When an interstitial Fe atom in Ir3Si5 (P21/c, #14) is calculated with the study of a defect (r2SCAN, against HSE06's band edges), the defect formation enthalpy at mid-gap EF under the growth conditions most favourable to the defect is 1.21 eV and the midgap interstitial formation energy E_form relative to the elemental phase is 1.04 eV. We ran r2SCAN on RuO4 (P-43n) and found that its bulk modulus is 10 GPa. We ran r2SCAN+rVV10 on ZnBe3Te4 (P-43m, #215) and found that its G-modulus is 37 GPa and its tensile modulus is 91 GPa. We ran HSE06 on Nd2Ta2O7Cl2 (C2/m, #12) (remark: 4f levels left out) and found that its calculated band gap is 4.68 eV. When lithium antimony hexafluoride (Fm-3m, #225) is calculated with HSE06, the calculated band gap is 7.61 eV. We ran r2SCAN+rVV10 on the (310) facet of antiperovskite La3SnC and found that its E_vac − EF is 2.55 eV. When an interstitial H atom in GaPb4 (I4/m, #87) is calculated with r2SCAN (remark: in a cell of 10 atoms), the binding energy (BE) of one additional H atom is -0.55 eV and the V(host + one H atom) − V(host) is 7.2 Å³. When BaB2O4 (Pbcn) is calculated with HSE06, the calculated direct gap Eg^dir is 6.51 eV. When ruarsite (RuAsS) (P21/c, #14) is calculated with HSE06, the enthalpy of formation is -0.68 eV atom⁻¹. We ran r2SCAN on HfOsGe (P-62m, #189) and found that its total magnetic moment per atom is 0.00 μB/atom. We ran PBEsol on ZrInAl (I41/amd, #141) and found that its D_calc is 6.62 g/cc, its energy relative to competing phases is 15 meV atom⁻¹ and its density of states at the Fermi level is 0.29 per eV per atom. When SrPt2As2 (P21/c, #14) is calculated with r2SCAN+rVV10, the calculated band gap is 0.00 eV. As measured, SrPt2As2 (CaBe2Ge2 type, P4/nmm) has a band gap of 0 eV (a metal, no gap).